AgPdAl2 (space group Fm-3m) by PBEsol -> direction-averaged Drude plasma frequency 7.575 eV, ρ_0λ averaged over transport directions 10.68 10⁻¹⁶ Ω m², VRH Poisson's ratio 0.369
Ga2NP (space group P3m1), biaxial ε_∥ = -1.2%, (10-10) plane by PBEsol -> direction-averaged Drude plasma frequency 1.705 eV, ρ_0λ averaged over transport directions 81.72 10⁻¹⁶ Ω m², E_strain 3.002 meV/atom, ⟨σ_∥⟩ (tension positive) -2.671 GPa